{"formula": "α-cristobalite SiO2(101) surface with 4.9 single silanol groups per nm²", "case": "band of the O-H stretch of OH bonded to Zr (the highest in wavenumber of 3 such; one mode per cell) at the reacting site before the step Zr-O-H* + Hf(NMe2)4 → Zr-O-Hf(NMe2)3* + HNMe2 (earlier: ZrCl4 binds at O-H and loses Cl as HCl, then H2O replaces the grafted group's Cl with OH, releasing HCl (three times)), 1.6 nm² surface cell", "xc": "rev-vdW-DF2", "remark": "such values missed their lab check in r2SCAN+rVV10", "harmonic wavenumber [cm-1]": 3796}